{"compound": "cubic VMnAl2", "space_group": "F-43m", "method": "r2SCAN+SOC", "calculated direct band gap [eV]": 0.507}
{"compound": "rhombohedral Zn3InGaO6", "space_group": "R3m", "method": "HSE06", "calculated direct band gap [eV]": 2.800}
{"compound": "hexagonal LuTlSSe", "space_group": "P-6m2", "method": "PBEsol", "calculated direct band gap [eV]": 2.137}
{"compound": "trigonal Li2PbSe2", "space_group": "P-3m1", "method": "HSE06", "calculated direct band gap [eV]": 2.180}